Simulation summary

crystal	system	method	remark	result
the aqueous cleavage of the Si-N bond of Si(OH)3-N(SiH3)2 (a cluster model of silicon nitride) by two HF	3 further explicit waters, etchant at 1 mol/L, its parts already together, associative path	r2SCAN-D4/SMD//B3LYP-D4	this method missed its lab check	Gibbs energy of the reactant complex relative to the separated reactants (25 °C) 20.2 kJ/mol; Gibbs energy of the first transition state relative to the separated reactants (Si-F forms, 25 °C) 61.3 kJ/mol; Gibbs energy of the first intermediate relative to the separated reactants (adduct, 25 °C) 31.4 kJ/mol; Gibbs energy of the second intermediate relative to the separated reactants (adduct, 25 °C) 22.2 kJ/mol; Gibbs energy of the third transition state relative to the separated reactants (H transfer, 25 °C) 46.6 kJ/mol; Gibbs energy of the third intermediate relative to the separated reactants (adduct, 25 °C) 33.7 kJ/mol
aqueous cleavage of the Si-N bond of Si(OH)3-N(SiH3)2 (a cluster model of silicon nitride) by HO2⁻ (keeping its O-O bond)	3 further explicit waters, etchant at 1 mol/L, associative path	ωB97M-V/C-PCM//B3LYP-D4	this method missed its lab check	Gibbs energy of the reactant complex relative to the separated reactants (25 °C) -19.3 kJ/mol; Gibbs energy of the first transition state relative to the separated reactants (Si-O forms, 25 °C) 18.4 kJ/mol; Gibbs energy of the first intermediate relative to the separated reactants (adduct, 25 °C) 2.4 kJ/mol; Gibbs energy of the second intermediate relative to the separated reactants (adduct, 25 °C) 49.7 kJ/mol; Gibbs energy of the product complex relative to the separated reactants (25 °C) -26.2 kJ/mol
aqueous cleavage of the Si-O bond of Si(OH)3-OSO2OH (a cluster model of SiO2 in sulfuric acid) by H3PO4	3 further explicit waters, etchant at 1 mol/L, associative path	r2SCAN-D4/SMD//B3LYP-D4	this method missed its lab check	Gibbs energy of the reactant complex relative to the separated reactants (25 °C) -37.2 kJ/mol; Gibbs energy of the first transition state relative to the separated reactants (Si-O forms, 25 °C) 3.9 kJ/mol; Gibbs energy of the intermediate relative to the separated reactants (adduct, 25 °C) -3.8 kJ/mol; Gibbs energy of the product complex relative to the separated reactants (25 °C) -41.2 kJ/mol
Si–O bond cleavage in Si(OH)$_2$F-OSiH$_3$ (SiO$_2$ cluster model) by HO$_2$⁻ in aqueous solution with the anion's O–O bond left intact	3 further explicit waters, etchant at 1 mol/L, associative path	LC-ωPBE-D3(BJ)/SMD//B3LYP-D4	this method missed its lab check	Gibbs energy of the reactant complex relative to the separated reactants (25 °C) -26.1 kJ/mol; Gibbs energy of the first transition state relative to the separated reactants (Si-O forms, 25 °C) 12.4 kJ/mol; Gibbs energy of the intermediate relative to the separated reactants (adduct, 25 °C) -18.2 kJ/mol; Gibbs energy of the second transition state relative to the separated reactants (Si-O breaks, 25 °C) 42.5 kJ/mol; Gibbs energy of the product complex relative to the separated reactants (25 °C) 5.1 kJ/mol
Si–O bond cleavage in the silicon oxynitride cluster model Si(NH$_2$)$_2$(OH)-OSiH$_3$ by HF in aqueous solution	3 further explicit waters, etchant at 1 mol/L, associative path	LC-ωPBE-D3(BJ)/SMD//B3LYP-D4	this method missed its lab check	Gibbs energy of the reactant complex relative to the separated reactants (25 °C) -5.8 kJ/mol; Gibbs energy of the first transition state relative to the separated reactants (Si-O forms, 25 °C) 24.9 kJ/mol; Gibbs energy of the first intermediate relative to the separated reactants (adduct, 25 °C) -1.6 kJ/mol; Gibbs energy of the second transition state relative to the separated reactants (2 H transfers, 25 °C) 7.0 kJ/mol; Gibbs energy of the second intermediate relative to the separated reactants (adduct, 25 °C) -7.3 kJ/mol; Gibbs energy of the third transition state relative to the separated reactants (3 H transfers, 25 °C) 6.1 kJ/mol
neutral aqueous hydrolysis of SiH$_3$–SnH$_3$ (a cluster mimicking SiGeSn) at the Si–Sn bond	3 further explicit waters, in pure water, direct path with no adduct	ωB97M-V/SMD//B3LYP-D4	this method missed its lab check	Gibbs energy of the reactant complex relative to the separated reactants (25 °C) 21.4 kJ/mol; Gibbs energy of the first transition state relative to the separated reactants (Si-O forms, Si-Sn breaks and H transfer, 25 °C) 76.5 kJ/mol; Gibbs energy of the intermediate relative to the separated reactants (with the bond broken and a new group on the center, 25 °C) 60.6 kJ/mol; Gibbs energy of the second transition state relative to the separated reactants (2 H transfers, 25 °C) 70.3 kJ/mol; Gibbs energy of the product complex relative to the separated reactants (25 °C) -34.7 kJ/mol
the aqueous cleavage of the Al-O bond of Al(OH)2(H2O)-OAl(OH)2(H2O) (a cluster model of Al2O3) by NH3	3 further explicit waters, etchant at 1 mol/L, a path on which the metal first binds the new group	LC-ωPBE-D3(BJ)/SMD//B3LYP-D4	this method missed its lab check; includes the metal's uptake of water; the metal may hold too few waters; forms with a further bridge, which can be much lower, were left out	Gibbs energy of the reactant complex relative to the separated reactants (25 °C) -25.4 kJ/mol; Gibbs energy of the first transition state relative to the separated reactants (Al-N forms, 25 °C) 16.0 kJ/mol; Gibbs energy of the intermediate relative to the separated reactants (with the bond whole and a new group other than water on the metal, 25 °C) -15.3 kJ/mol; Gibbs energy of the second transition state relative to the separated reactants (Al-O breaks, 25 °C) 26.2 kJ/mol; Gibbs energy of the product complex relative to the separated reactants (25 °C) 11.9 kJ/mol
Si–N bond rupture upon HF attack on the silicon nitride model compound Si(NHSiH$_3$)F$_2$-NHSiH$_3$ in aqueous media	3 further explicit waters, etchant at 1 mol/L, associative path	r2SCAN-D4/SMD//B3LYP-D4	this method missed its lab check	Gibbs energy of the reactant complex relative to the separated reactants (25 °C) 24.6 kJ/mol; Gibbs energy of the first transition state relative to the separated reactants (Si-F forms and 2 H transfers, 25 °C) 33.5 kJ/mol; Gibbs energy of the first intermediate relative to the separated reactants (adduct, 25 °C) 9.5 kJ/mol; Gibbs energy of the second intermediate relative to the separated reactants (adduct, 25 °C) -17.4 kJ/mol; Gibbs energy of the product complex relative to the separated reactants (25 °C) -48.3 kJ/mol